Simulation summary

Calculations on an O atom (bonded to 1 In and 2 Ga; 3.44 Å from the defect) at an O vacancy holding two H (charge +2; as one H on metal and a hydroxyl; the missing O was bonded to 2 In and 2 Zn; nearest metals Zn at 1.7 Å, Zn at 1.9 Å, In at 2.9 Å, In at 3.4 Å and Ga at 3.5 Å) in amorphous InGaZnO4 cooled from the melt at 270 K/ps with HSE06 on r2SCAN geometries (remark: such values missed their lab check; a learned potential made the glass; includes a lasting rearrangement of the glass) yield a ¹⁷O quadrupole coupling C_Q (eQV_zz/h) of 4.59 MHz.